Simulation summary

Crystal	Space group	System	lab value	Theory	Remark	Result
IrP2	P21/c	substitutional antimony impurity at the phosphorus site (site 2 of 2), 3.12% Sb-doped	undoped IrP2 (arsenopyrite, P21/c): optical gap = 1.0 eV (powder, 295 K, approximate, diffuse reflectance)	GGA-PBEsol	doubtful: the cell isn't fully relaxed	calculated width of the largest electronic gap close to EF 0.647 eV; calculated E_gap (HOMO-LUMO) 0.647 eV
TiB	Cmcm	(100) surface, 6.5 Å thick film	-	r²SCAN	-	mean nearest-neighbour (NN) spacing 2.013 Å; film thickness t from the outermost nuclear positions 4.814 Å; shortest interatomic contact 1.730 Å